transition-state theory on rev-vdW-DF2//r2SCAN+rVV10 predicts that the reaction [C4H9O3P]H* + Ru(EtCp)2 → [C4H9O3P]Ru(EtCp)* + EtCpH (Ru(EtCp)2 = bis(ethylcyclopentadienyl)ruthenium) at a full inhibitor layer of butylphosphonic acid (bound by BuPO3H2 + OH* → PC4H10O3* + H2O; 3.4 per nm²) on amorphous SiO2 with 4.1 OH per 100 Å² of surface (1.45 nm² periodic slab, gas held at 10 Pa) (remark: not checked against measurements; an upper limit; from a constrained structure, not a true saddle; one patch of a glass that a learned potential made; the slab has a lower form; with estimated vibrations) has an activation energy for reaction out of the adsorbed state from the Arrhenius equation at 250 °C of 3.01 eV, a log10 of the forward rate constant from the adsorbed state (s⁻¹) at 250 °C of -17.9, a log10(k_rev/s⁻¹) at 250 °C of 1.3 and a log10 of the reactive sticking probability at 250 °C of -30.4.